First-principles data

crystal & case & method & remark & result \\
\hline
Si(100)-(2×1) with Br-saturated dimers (1 Br on each dimer Si) & one impact of a neutral 5 eV H atom, incident along the normal, aimed at a point 0.1 Å from the highest Si atom, on a line that passes 0.77 Å from Br 2.1 Å above the top and 0.10 Å from Si at the top, slab at 0 K, at the moment of the greatest force on the projectile & DFT-r2SCAN & not checked against measurements; one trajectory, not a mean & potential energy (relative to the slab at rest and the projectile far away) 4.04 eV \\
the (501)[010] symmetric tilt grain boundary in C11b WSi2 & - & RPBE & not checked against measurements & grain boundary energy 1.392 J/m² \\
gas-phase reaction LaCp3(NHMe2) → LaCp3 + HNMe2 & - & ωB97M-V//PBE0-D3(BJ) & not checked against measurements & bond dissociation enthalpy at 298 K 86.7 kJ/mol; Gibbs energy of reaction at 298 K and 1 bar 38 kJ/mol; Gibbs energy of reaction at 500 K and 1 bar 4 kJ/mol; Gibbs energy of reaction at 700 K and 1 bar -29 kJ/mol \\
non-crystalline In–Ga–Zn oxide with [In]:[Ga]:[Zn] = 2:1:2 & O atom (bonded to 1 In, 1 Ga and 2 Zn; 2.87 Å from the defect) at an O vacancy (charge +2; the missing O was bonded to 2 In, 1 Ga and 1 Zn; nearest metals Zn at 1.9 Å, Ga at 2.0 Å, In at 2.4 Å, In at 2.6 Å and Ga at 3.3 Å) & HSE06 on r2SCAN geometries & such values missed their lab check; a learned potential made the glass & quadrupole coupling C_Q of ¹⁷O -3.41 MHz \\
4H-silicon carbide & V_C, C(k) site, total magnetization 0 μ_B (q = +2) and 1 μ_B (q = +1) & HISS & such values missed their lab check & emission width at 0 K (hole capture at charge +1) 0.46 eV \\
hexane adsorbed on α-cristobalite SiO2(101) with 4.9 single silanols per nm² & molecularly adsorbed at 0.61 per nm² & rev-vdW-DF2//r2SCAN+rVV10 & the same calculation in r2SCAN+rVV10 missed its lab check & adsorption energy (negative if bound) -0.42 eV \\
amorphous In-Ga-O with In:Ga = 1:5 & O atom (bonded to 3 Ga at 1.88 to 1.89 Å), non-defective cell, melt-quench realization 1 & r2SCAN with semicore states & such values missed their lab check; a learned potential made the glass & quadrupole coupling C_Q of ¹⁷O 5.59 MHz \\
OH-terminated amorphous HfO2 (6.7 OH nm⁻²) & reaction Hf(NMe2)4 → HfC8H24N4(H)* (in which the surface's O-H bond parts, with what it took from the surface in brackets; Hf(NMe2)4 = tetrakis(dimethylamido)hafnium) at a full inhibitor layer of hexamethyldisilazane (bound by SiMe3(NHSiMe3) + H* → SiC3H9* + SiC3H11N; 2.5 per nm²), less one molecule per cell,, 10 Pa gas pressure, 1.19 nm² cell & transition-state theory on HSE06-D3(BJ)//r2SCAN+rVV10 & not checked against measurements; one patch of a glass that a learned potential made; with estimated vibrations & log10 of the rate constant of the reaction from the adsorbed state in s⁻¹ (250 °C) 7.7 \\
bare W(110) slab & (cyclopentadienyl)trimethoxohafnium adsorbed, 1.13 nm² surface unit cell & r2SCAN+rVV10 & - & change in the cell's dipole moment on adsorption (positive if its positive end points outward) 0.82 e Å; change in work function on adsorption -1.32 eV; zero-point correction to the adsorption energy 0.07 eV; harmonic entropy of adsorption (250 °C, 1 bar) -292 J/(mol K) \\
SiI3N(CH3)2* → SiI2N(CH3)2* + I* on the Si-terminated (10-11) surface of hexagonal MoSi2 & - & harmonic transition-state theory on r2SCAN+rVV10//rev-vdW-DF2 & the same calculation in rev-vdW-DF2 missed its lab check on barriers; the surface itself rearranges & log10 of the forward rate constant in s⁻¹ (200 °C) 10.4; log10 of the forward rate constant in s⁻¹ (300 °C) 10.8; log10 of the forward rate constant in s⁻¹ (400 °C) 11.1; log10 of the backward rate constant in s⁻¹ (300 °C, per site at unit coverages) -3.3; log10 of the reaction probability per collision from the gas (300 °C) -0.7 \\
interstitial N at the asymmetric 70° grain boundary (10 -6 -4 1)/(8 -6 -2 -9) in hcp Ru & site ranked 118 of 130 from the most stable by a learned potential, 0.99 solute atoms per nm² & DFT-r2SCAN & - & shortest N-Ru distance 1.87 Å; Bader charge of the N solute -1.00 e; Voronoi volume of the N solute 9.9 Å³ \\
reaction MoO2(acac)2(g) + 4/3 AlH3(N(CH3)3)(g) → Mo(s) + 4/3 AlH2(acac)(g) + 4/3 N(CH3)3(g) + 10/3 CO(g) + 3 H2(g) & acac: acetylacetonate & r2SCAN+rVV10//rev-vdW-DF2 & this method missed its lab check, putting depositions too far uphill & electronic reaction energy 5.07 eV; reaction free energy with each gas at 1 bar (200 °C) -0.27 eV; reaction free energy with each gas at 1 bar (300 °C) -1.22 eV; reaction free energy with each gas at 1 bar (400 °C) -2.17 eV \\
interstitial H in amorphous In-Ga oxide (In:Ga = 1:2) & mean over sites & HSE06 (relaxed in HSE06) & a learned potential made the glass; not checked against measurements; in r2SCAN it would probably ionise first at some sites; a larger cell would probably lower r2SCAN's barrier at most sites & lowest single-hop barrier (charge -1, from H on metal to a hydroxyl) 1.29 eV \\
gas-phase dissociative electron attachment e⁻ + Si(NMe2)3(NEtMe) → Si(NMe2)3 + NEtMe⁻ & - & PBE0-D3(BJ)//ωB97X-D3(BJ) & not checked against measurements & thermochemical threshold energy at 0 K 3.49 eV \\
an isolated pair of neutral Al and Mo atoms & lowest electronic state found, the interaction energy over the bare nuclei's repulsion & scalar-relativistic r2SCAN & not checked against measurements & screening function (0.2 Å apart) 0.257; screening function (0.25 Å apart) 0.197; screening function (0.3 Å apart) 0.154; screening function (0.35 Å apart) 0.124; screening function (0.4 Å apart) 0.102; screening function (0.45 Å apart) 0.0840 \\
V_O–F complex near the a-HfO2/a-InGaZnO4 interface & 0.8 angstroms inside the InGaZnO4 (amorphous) from interface 1 & DFT-r2SCAN & one site in one model; a nearby site is lower; a lower state of another sort isn't counted; includes a wider rearrangement of the stack; a lower structure may be missing; not checked against measurements & passivation reaction energy (negative if exothermic) exchanging atoms with F2 molecules (Fermi level at mid-gap of amorphous InGaZnO4) -2.49 eV; passivation reaction energy (negative if exothermic) from HF, releasing 1/2 H2 (Fermi level at mid-gap of amorphous InGaZnO4) 0.33 eV \\